Calculations on Li2RhAl (F-43m) with DFT-r2SCAN yield a modulus of rigidity (G) of 39 GPa and a Young's modulus of elasticity of 102 GPa.
With DFT-r2SCAN, we obtain for BaPt₂Cu₃ (P6/mmm) a modulus of rigidity (G) of 42 GPa and a Young's modulus of elasticity of 112 GPa.